Calculated properties

crystal, space group, case, functional, remark, smallest-magnitude principal value of the ¹⁷⁷Hf hyperfine tensor [MHz], ¹⁷⁷Hf HFC principal value Aii (second largest in magnitude) [MHz], ¹⁷⁷Hf A-tensor eigenvalue of largest magnitude [MHz]
monoclinic hafnia, P21/c, "O vacancy (V_O), charge +1, spin 1/2, on the O site with 3 Hf at a mean 2.08 Å, about C1 symmetry, nucleus: Hf with 6 O at 2.03 to 2.17 Å, 4.1 Å from the atom with the most spin", HSE06, "hardly checked against measurements for such a metal; the orbital term is left out, and may be large; the isotropic part lacks core polarization", 94.1, 97.8, 122